| formula | symmetry | system | theory | remark | result |
|---|---|---|---|---|---|
| ZrSSe | - | sheet, on the lattice of SnSSe | DFT-r2SCAN | - | ⟨dNN⟩ 2.604 Å; distance between the outermost atomic planes 3.178 Å; mean distance between the zirconium site and the 6 closest atoms 2.634 Å |
| ordered Sc0.5In0.5N | P4/mmm | -1.5% uniaxial strain along [001] | DFT-PBE | - | theoretical smallest direct gap 0.707 eV |
| Ni2PBr | R3m | - | SevenNet-l3i5 (machine-learned potential) | doubtful: it relaxed to a cell whose proportions differ from the given one's by over 8% | minimum optical phonon frequency ω_min at the Γ point (imaginary modes negative) 22.99 1/cm |
| AuAlSeTe | R3m | - | DFT-PBEsol | - | density 6.584 g cm⁻³; ⟨dNN⟩ 2.481 Å; cell length a 4.311 Å; lattice parameter c 20.23 Å; Al-site bond distance averaged over the first neighbor shell 2.345 Å |